DFT results

PtPd₂Ni₃Si₃ in Pm, No. 6 was studied in DFT-PBE, where its lattice constant a equals 6.283 Å, its b equals 3.401 Å, its unit-cell edge length c equals 6.301 Å, its crystal density equals 9.354 g/cm^3, its avg. NN distance rNN equals 2.353 Å and its cell angle beta (conventional cell) equals 118.2 °.